r²SCAN gives monoclinic Sc₆SbP₂S₃ (C2/m, No. 12) a Sc 3d orbital occupancy per atom of 1.9, a centroid of the occupied Sc 3d PDOS (EF = 0) of -3.33 eV, a Sb 5s orbital occupancy per atom of 1.5, a centroid of the occupied Sb 5s PDOS (EF = 0) of -10.03 eV, a Sb 5p orbital occupancy per atom of 4.0 and a centroid of the occupied Sb 5p PDOS (EF = 0) of -2.98 eV.